DFT results

compound, symmetry, functional, remark, result
ZnBeSe2, Pmn21, DFT (r2SCAN), signs depend on the cell's orientation, lattice-mediated part of the Pockels coefficient r42 0.23 pm/V; lattice-mediated part of the Pockels coefficient r23 0.22 pm/V; lattice-mediated part of the Pockels coefficient r13 -0.27 pm/V; lattice-mediated part of the Pockels coefficient r51 -0.28 pm/V; lattice-mediated part of the Pockels coefficient r33 -0.04 pm/V
Tl3NbSe4, I-43m, r2SCAN and r2SCAN+rVV10, signs depend on the cell's orientation, lattice-mediated part of the Pockels coefficient r41 0.04 pm/V
La₃Au₃Sb₄, I4̄3d, r2SCAN and r2SCAN+rVV10, signs depend on the cell's orientation, lattice-mediated part of the Pockels coefficient r41 -0.10 pm/V
ordered Ga₀.₅Al₀.₅Sb, I4̄2d, r2SCAN and r2SCAN+rVV10, signs depend on the cell's orientation, lattice-mediated part of the Pockels coefficient r63 0.67 pm/V; lattice-mediated part of the Pockels coefficient r41 0.73 pm/V
Ba2(NO3)(OH)3, P-62m, DFT (r2SCAN), signs depend on the cell's orientation, lattice-mediated part of the Pockels coefficient r11 -0.35 pm/V
KNO₂, Cm, DFT (r2SCAN), signs depend on the cell's orientation, lattice-mediated part of the Pockels coefficient r42 2.22 pm/V; lattice-mediated part of the Pockels coefficient r21 -1.14 pm/V; lattice-mediated part of the Pockels coefficient r62 1.84 pm/V; lattice-mediated part of the Pockels coefficient r11 -0.68 pm/V; lattice-mediated part of the Pockels coefficient r13 0.28 pm/V; lattice-mediated part of the Pockels coefficient r23 -0.24 pm/V
Mg₂SiO₄, Cmc2₁, DFT (r2SCAN), signs depend on the cell's orientation, lattice-mediated part of the Pockels coefficient r23 1.77 pm/V; lattice-mediated part of the Pockels coefficient r13 1.01 pm/V; lattice-mediated part of the Pockels coefficient r51 0.30 pm/V; lattice-mediated part of the Pockels coefficient r42 0.22 pm/V; lattice-mediated part of the Pockels coefficient r33 -0.14 pm/V
MoSe2, P-6m2, r2SCAN and r2SCAN+rVV10, signs depend on the cell's orientation, lattice-mediated part of the Pockels coefficient r22 -0.04 pm/V
ZnGa₂SeS₃, P1, DFT (r2SCAN), signs depend on the cell's orientation, lattice-mediated part of the Pockels coefficient r41 0.39 pm/V; lattice-mediated part of the Pockels coefficient r52 0.37 pm/V; lattice-mediated part of the Pockels coefficient r63 0.28 pm/V; lattice-mediated part of the Pockels coefficient r11 0.17 pm/V; lattice-mediated part of the Pockels coefficient r53 0.13 pm/V; lattice-mediated part of the Pockels coefficient r31 0.03 pm/V
Na2ZnGeO4, Pc, DFT (r2SCAN), signs depend on the cell's orientation, lattice-mediated part of the Pockels coefficient r11 0.53 pm/V; lattice-mediated part of the Pockels coefficient r31 -0.41 pm/V; lattice-mediated part of the Pockels coefficient r53 -0.25 pm/V; lattice-mediated part of the Pockels coefficient r62 -0.24 pm/V; lattice-mediated part of the Pockels coefficient r13 0.26 pm/V; lattice-mediated part of the Pockels coefficient r42 -0.28 pm/V
LiBaAs, P6̄m2, r2SCAN and r2SCAN+rVV10, signs depend on the cell's orientation, lattice-mediated part of the Pockels coefficient r22 -2.36 pm/V
Zr₂Pt₂GaBi, I4̄2d, DFT (r2SCAN), signs depend on the cell's orientation, lattice-mediated part of the Pockels coefficient r41 0.49 pm/V; lattice-mediated part of the Pockels coefficient r63 0.56 pm/V